DFT results

| crystal | space group | case | theory | remark | result |
|---|---|---|---|---|---|
| O-transfer step from adsorbed CF$_2$O to the Co(0001) surface, CF$_2$O* → CF$_2$* + O* | - | - | RPBE//rev-vdW-DF2 | not checked against measurements | reaction energy with each species adsorbed separately -0.23 eV |
| thermal ALD of Ru on Ru(0001) from Ru(C6H6)(tmm), then HI, then H2 | - | doses: 10 Pa for 2 s then 100 Pa for 10 s then 100 Pa for 10 s, with 5 s purges, tmm: trimethylenemethane | a mean-field microkinetic model on r2SCAN+rVV10//rev-vdW-DF2 (worse than guessing on published processes) | this model missed its lab check; the model has no sink for the precursor's carbon, so any that stays limits growth; self-limited growth | net number of Ru atoms deposited per unit area per cycle at 400 °C 2.8 atoms/nm² |
| AsOCl + O channel of gas-phase AsO$_2$Cl dissociation | - | - | B2GP-PLYP-D3(BJ)//ωB97X-D3(BJ) | not checked against measurements | ΔE$_{diss}$(0 K) 2.76 eV |
| Mo2N | I41/amd | Ru migration by the vacancy mechanism, on Mo's site, paired with a vacancy of Mo | PBEsol on r2SCAN geometries | not checked against measurements; the host's order may not be its lowest; the perfect host can distort, which makes this less sure; a lower path may be missing; activation energies built on it missed their lab check | barrier to migration parallel to the (001) plane 2.35 eV; upper bound on the barrier to 3D long-range migration, E$_m$ 2.54 eV; highest saddle-point energy for solute jumps, relative to the most stable solute–vacancy pair 2.02 eV |
| ruthenium silicide RuSi | Pm-3m, #221 | [100] tensile deformation with full transverse and shear relaxation | DFT-r2SCAN | - | transverse strain ε_[010] under an applied tensile strain of 1% -0.2 %; transverse strain ε_[010] under an applied tensile strain of 2.5% -0.5 %; transverse strain ε_[010] under an applied tensile strain of 5% -1.0 %; transverse strain ε_[010] under an applied tensile strain of 7.5% -1.6 % |
| zinc indium gallium oxide ZnInGaO$_4$ | R3m, #160 | As-on-Zn substitution, ordered cell, defect charge +1, defect density 1e20 cm⁻³, relaxation time approximation at 300 K, scattering by free carriers not included | r2SCAN + T-matrix and Boltzmann transport | this method missed its lab check on dopants that give free carriers; the defect's scattering is probably a little low; the real, disordered material conducts heat much less well | cut-off frequency below which phonon modes account for 50% of the lattice heat conduction 1.3 THz; cutoff phonon mean free path for 50% accumulation of κ$_{lat}$ 260 nm |
| Al | Fm-3m, #225 | substitutional-interstitial Ti-N pair (Ti on the Al site), 108-atom host supercell | DFT-r2SCAN | not checked against measurements; the interaction reaches far, so further shells and periodic images may matter; only an order of magnitude, with no vibrational entropy | base-10 logarithm of the mass-action constant for pair formation at 100 °C (dilute solution, concentrations per host atom) 2.9; base-10 logarithm of the mass-action constant for pair formation at 400 °C (dilute solution, concentrations per host atom) 2.1 |
| one Cu atom on free-standing pristine monolayer 1T-HfSe2 | - | at the transition state for passing through | r2SCAN+rVV10 | - | distance from the sheet's mid-plane 0.41 angstrom; Bader effective charge of Cu, positive for electron loss 0.14 e; shortest Cu–Se distance d$_{min}$ 2.24 angstrom; shortest Cu–Hf distance d$_{min}$ 2.49 angstrom; E$_{def}$(sheet) 2.11 eV |
| gaseous GeFBr | - | name: bromofluorogermylene | r2SCAN-D4//ωB97X-D3(BJ) | not checked against measurements | adiabatic ionisation energy 10.25 eV; vertical EA 1.09 eV; adiabatic electron affinity 1.32 eV; vertical electron detachment energy of the anion 1.50 eV |
| I⁻ production by DEA to gas-phase YCl$_2$I with YCl$_2$ as the neutral fragment | - | - | ωB97M-V//ωB97X-D3(BJ) | not checked against measurements | thermochemical threshold at 0 K 0.89 eV |
| gaseous Hf(SH)3 | - | name: tris(sulfanyl)hafnium | binary-encounter-Bethe (BEB) theory on Hartree-Fock orbitals with an ωB97M-V threshold | not checked against measurements; Hartree-Fock's electronic state may differ from DFT's | electron-impact total ionization cross section (TICS) at 50 eV 16.0 Å²; electron-impact total ionization cross section (TICS) at 70 eV 16.1 Å²; electron-impact total ionization cross section (TICS) at 100 eV 15.1 Å²; electron-impact total ionization cross section (TICS) at 200 eV 11.3 Å²; electron-impact total ionization cross section (TICS) at 500 eV 6.38 Å²; electron-impact total ionization cross section (TICS) at 1000 eV 3.80 Å² |
| gas-phase reaction Al(CH3CH(CH2)CH3)2F → AlF + CH3CH(CH3)CH2CH2CH(CH3)CH3 | - | - | RPBE//PBE0-D3(BJ) | not checked against measurements | ΔH$_{rxn}$ at 298 K 60.4 kJ mol⁻¹ |